Computed values

Cd3Zn12VSe16 in R3m by HSE06 => computed band gap 1.2 eV